Simulation summary

When rhombohedral VSiO3 in R-3, No. 148 (temperature: 300) is calculated with r2SCAN+U (remark: without scattering by spins), the lattice thermal conductivity in its best direction at 300 K by the Boltzmann equation in r2SCAN+U is 33.00 W/(m K), the mean lattice thermal conductivity with one isotope of each element at 300 K by the Boltzmann equation in r2SCAN+U is 32.51 W/(m K), the lattice thermal conductivity along a at 300 K by the Boltzmann equation in r2SCAN+U is 33.00 W/(m K), the lattice thermal conductivity along b at 300 K by the Boltzmann equation in r2SCAN+U is 33.00 W/(m K) and the lattice thermal conductivity along c at 300 K by the Boltzmann equation in r2SCAN+U is 31.30 W/(m K). We ran r2SCAN+U+rVV10 on trigonal NiAs2O6 in P-31m, No. 162 (temperature: 300) (remark: without scattering by spins) and found that its lattice thermal conductivity in its best direction at 300 K by the Boltzmann equation in r2SCAN+U is 28.19 W/(m K), its mean lattice thermal conductivity with one isotope of each element at 300 K by the Boltzmann equation in r2SCAN+U is 24.67 W/(m K), its lattice thermal conductivity along a at 300 K by the Boltzmann equation in r2SCAN+U is 28.19 W/(m K), its lattice thermal conductivity along b at 300 K by the Boltzmann equation in r2SCAN+U is 28.19 W/(m K) and its lattice thermal conductivity along c at 300 K by the Boltzmann equation in r2SCAN+U is 16.91 W/(m K). We ran r2SCAN+U on monoclinic Ba3CdCo2O6 in C2, No. 5 (temperature: 300) (remark: without scattering by spins) and found that its lattice thermal conductivity in its best direction at 300 K by the Boltzmann equation in r2SCAN+U is 2.01 W/(m K), its mean lattice thermal conductivity with one isotope of each element at 300 K by the Boltzmann equation in r2SCAN+U is 1.75 W/(m K), its lattice thermal conductivity along a at 300 K by the Boltzmann equation in r2SCAN+U is 1.82 W/(m K), its lattice thermal conductivity along b at 300 K by the Boltzmann equation in r2SCAN+U is 1.47 W/(m K) and its lattice thermal conductivity along c at 300 K by the Boltzmann equation in r2SCAN+U is 1.95 W/(m K). We ran r2SCAN+U on CuCo2AuO4 in P-6m2 (temperature: 300) and found that its lattice thermal conductivity in its best direction at 300 K by the Boltzmann equation in r2SCAN+U is 80.46 W/(m K), its mean lattice thermal conductivity with one isotope of each element at 300 K by the Boltzmann equation in r2SCAN+U is 66.26 W/(m K), its share of the heat-carrying phonons' scattering that is by four-phonon collisions at 300 K by the Boltzmann equation in r2SCAN+U is 7.8 %, its free path beyond which half of the heat is carried at 300 K by the Boltzmann equation in r2SCAN+U is 83.5 nm, its lattice thermal conductivity along a at 300 K by the Boltzmann equation in r2SCAN+U is 80.46 W/(m K) and its lattice thermal conductivity along b at 300 K by the Boltzmann equation in r2SCAN+U is 80.46 W/(m K). We ran r2SCAN+U on trigonal Nb2V4O9 in P-3c1, No. 165 (temperature: 300, grain: 50) (remark: without scattering by spins) and found that its lattice thermal conductivity in its best direction at 300 K by the Boltzmann equation in r2SCAN+U is 8.97 W/(m K), its mean lattice thermal conductivity with one isotope of each element at 300 K by the Boltzmann equation in r2SCAN+U is 8.80 W/(m K), its lattice thermal conductivity along a at 300 K by the Boltzmann equation in r2SCAN+U is 8.97 W/(m K), its lattice thermal conductivity along b at 300 K by the Boltzmann equation in r2SCAN+U is 8.97 W/(m K) and its lattice thermal conductivity along c at 300 K by the Boltzmann equation in r2SCAN+U is 8.25 W/(m K). We ran r2SCAN+U on AlTi(BO3)2 in R-3 (temperature: 300) (remark: without scattering by spins) and found that its lattice thermal conductivity in its best direction at 300 K by the Boltzmann equation in r2SCAN+U is 29.67 W/(m K), its mean lattice thermal conductivity with one isotope of each element at 300 K by the Boltzmann equation in r2SCAN+U is 27.76 W/(m K), its lattice thermal conductivity along a at 300 K by the Boltzmann equation in r2SCAN+U is 29.20 W/(m K), its lattice thermal conductivity along b at 300 K by the Boltzmann equation in r2SCAN+U is 27.57 W/(m K) and its lattice thermal conductivity along c at 300 K by the Boltzmann equation in r2SCAN+U is 25.70 W/(m K). We ran r2SCAN+U on rhombohedral La7ScMo6O30 in R-3, No. 148 (temperature: 300) and found that its lattice thermal conductivity in its best direction at 300 K by the Boltzmann equation in r2SCAN+U is 2.24 W/(m K), its mean lattice thermal conductivity with one isotope of each element at 300 K by the Boltzmann equation in r2SCAN+U is 1.87 W/(m K), its share of the heat-carrying phonons' scattering that is by four-phonon collisions at 300 K by the Boltzmann equation in r2SCAN+U is 7.1 %, its free path beyond which half of the heat is carried at 300 K by the Boltzmann equation in r2SCAN+U is 21.1 nm, its lattice thermal conductivity along a at 300 K by the Boltzmann equation in r2SCAN+U is 1.68 W/(m K) and its lattice thermal conductivity along b at 300 K by the Boltzmann equation in r2SCAN+U is 1.68 W/(m K). We ran r2SCAN+U on tetragonal CuO in P42/m, No. 84 (temperature: 300, grain: 50) (remark: without scattering by spins) and found that its lattice thermal conductivity in its best direction at 300 K by the Boltzmann equation in r2SCAN+U is 25.02 W/(m K), its mean lattice thermal conductivity with one isotope of each element at 300 K by the Boltzmann equation in r2SCAN+U is 25.08 W/(m K), its lattice thermal conductivity along a at 300 K by the Boltzmann equation in r2SCAN+U is 25.02 W/(m K), its lattice thermal conductivity along b at 300 K by the Boltzmann equation in r2SCAN+U is 25.02 W/(m K) and its lattice thermal conductivity along c at 300 K by the Boltzmann equation in r2SCAN+U is 23.38 W/(m K). As measured, CuO (C2/c) has a thermal conductivity of 17.7 W/(m K) (ceramic, 310.9 K) and a thermal conductivity of 17.65 W/(m K) (300 K).